First-principles data

With r²SCAN, we obtain for Si_{As} in rock-salt tin arsenide (1 in 16) (remark: doubtful: it includes the strain energy of another functional's geometry) a substitutional energy of 1.0 eV.